Simulation summary

Task: estimate the r2SCAN meta-GGA result for Sr₂Cu₃Ge₅ (Ibam, #72).
Answer: mean atomic volume 19.0 A^3/atom